a-SiO2/a-InGaZnO4 stack, In atom (bonded to 5 O at 2.00 to 2.34 Å; 3.4 Å from the defect's centre; 0.6 Å into the amorphous SiO2 from the interface) at an O vacancy (charge +2; 1.3 Å into the amorphous InGaZnO4 from the interface) in a stack by PBEsol ΔSCF on HSE06 geometries (remark: atoms' shifts narrowly missed their lab check; one small model of the interface; includes a wider rearrangement of the stack; atoms move off their sites; includes this model's interface dipole) → total minus initial-state In 3d BE shift, both measured from the mean line inside the amorphous InGaZnO4 with the defect absent 0.24 eV